DFT results

With r²SCAN+rVV10, we obtain for a single C adatom on Al(110) an adatom–Al bond length (shortest) at the most stable site of 2.04 Å, a height above the topmost atom of the clean surface at the most stable adsorption site of 0.39 Å, a QTAIM (Bader) charge at the minimum-energy site of -3.21 e and an absolute value of the Hirshfeld-projected spin moment on the adatom, most stable site of 0.00 Bohr magnetons.